Simulation summary

DFT-PBEsol predicts that Ni(Pt) in PtCuAl [P-3m1, trigonal] (1 in 12) has a substitution energy of 0.70 eV.

DFT-r2SCAN gives In5N3P2(11-20) surface [R3m, rhombohedral] (7.5 Å film) a mean distance to the nearest neighbour of 2.231 Å, a distance between the film's outermost nuclei of 7.038 Å and a shortest distance between two atoms of 2.072 Å.

HSEsol predicts that Rh5In6 [Immm, orthorhombic] has a density of states within about 0.4 eV of the Fermi level of 0.313 states/eV per atom.

MACE-MPA-0 (machine-learned potential) gives MnReAu2Ga4 [C2/m, monoclinic] a highest zone-centre vibration of the computed cell of 214.3 cm⁻¹ and an energy of mixing from MnAuGa2 and ReAuGa2 in the Pmma structure of -14.16 meV/atom.